At the r²SCAN ΔSCF on r²SCAN+rVV10 geometries level, a C atom (in CH3; bonded to 3 H, and to Al of the surface) of reacted SiHMe3 (split into C2H7Si (on Al and O) and CH3 (on Al)) on bare α-Al2O3(0001) (coverage 0.73 per nm²) (remark: its lab check passed, but had no case like this; other products may be lower) shows an E_B(C 1s) (adsorbate-free surface E_vac = 0, calibrated to one experimental line) of 288.12 eV.
At the transition-state theory on optB88-vdW//r²SCAN+rVV10 level, the reaction O-H* + Mo(C6H6)2 → O-Mo(C6H6)(C6H6·H)* on hydroxylated monoclinic ZrO2(-111), with 4.5 bridging OH per nm² (1.33 nm² cell, gas at 10 Pa) (remark: r2SCAN+rVV10 missed its lab check on sticking probabilities; a lower path may exist; from a constrained structure, not a true saddle; with estimated vibrations) shows a log10 of the surface reaction rate constant relative to the adsorbed state, k in s⁻¹, T = 250 °C of -13.3.
At the TASK level, W on In's site with added H near the interface of amorphous Al2O3 on amorphous In3GaZn2O8 (2.5 Å into the amorphous In3GaZn2O8 from interface 1) (remark: one site in one model; shallow levels aren't counted; includes a wider rearrangement of the stack; its depth differs with its charge) shows a thermodynamically stable charge state for all Fermi levels in the gap of amorphous In3GaZn2O8 of 4 e.
According to hybrid DFT (HSE06), Li2CuAs [P63/mmc] (r2SCAN structure) has an average Fermi velocity of 4.75 ×10⁵ m/s.